First-principles data

InGeS₃, In-site Zn in a sheet, 1 in 8 by DFT (r2SCAN) => cell length a 6.302 Å, height difference Δz between the highest and lowest atoms 3.371 Å, average bond length at the dopant site (6 nearest neighbors) 2.599 Å, relative change in area per atom -0.644 %
PtVSe₃Te (Pm), two-dimensional structure, 1 layer by TM (remark: doubtful) => work function Φ 5.12 eV
Co₂Se₃, (0001) slab, about 10 Å thick, with Mn for the outermost Co by DFT (PBEsol) (remark: doubtful: the cells may differ in a second way, such as a distortion that only some of them made, so their differences needn't come from the stated change) => mean nearest-neighbour distance 2.352 Å, height difference Δz between the highest and lowest atoms 7.868 Å, minimum distance d_min from a substitution site to any atom in the rest of the slab 2.405 Å
RuNaRb₂F₆ (Fm3̄m) by DFT (r2SCAN) => cell length a 8.495 Å, D_calc 4.432 g/cc, mean nearest-neighbour distance 2.227 Å, separation of the closest pair of atoms 2.003 Å
L12 PtFe₃, Pt-site Au, 1 in 8 by r²SCAN+rVV10 => ΔE_sub 0.96 eV
ZrSrO₃(001) surface (C2/c), 11.1 Å film by hybrid DFT (HSE06) => calculated direct band gap 4.761 eV
Al4GaP3As2 (Cm), (010) surface, 7.8 Å film by DFT (PBEsol) => electron affinity χ 4.32 eV
InCuAuPt(100) surface (I4̄m2), 9.9 Å film by DFT (r2SCAN) (remark: doubtful) => DOS within ~0.2 eV of E_F 0.372 states/eV per atom
RuO₂(110) surface (C2/m), 9.0 Å film by hybrid DFT (HSE06) (remark: doubtful: it includes the strain energy of another functional's geometry) => E_surf 1.59 J/m2
B₇P₄AsSb₂ (Cm), neutral P vacancy (site 2 of 4), 28-atom cell by DFT (PBEsol) (remark: doubtful: the cell, or its vacuum, may be too small for this result) => calculated largest energy gap near the Fermi level 0.251 eV
Ni₂Ge (P6₃/mmc), Ge-site As, 1 in 12 by DFT (r2SCAN) => ΔE_sub 0.31 eV
Zn2InSiAs4 (Fmm2) by revTPSS => DOS within ~0.4 eV of E_F 0.386 states/eV per atom
AgBa₂Si, (112̄0) slab, about 9 Å thick (on the ordered crystal's own axes) by hybrid DFT (HSE06) => work function Φ 2.44 eV
IrSb(112̄0) surface (P6₃/mmc), 12.0 Å film by r²SCAN+SOC => calculated E_gap 0.00 eV
Al₃Sr₃Ge₂SbO₁₄ (P321), Sr-site Sc, 1 in 6 by DFT (r2SCAN) => total magnetic moment per cell 1 μ_B, maximum local spin moment 0.176 μ_B
Zr2AuZn (P4/mmm), (110) surface, 8.7 Å film by PET-MAD-S 1.6 (machine-learned potential) => E_surf 1.68 J/m2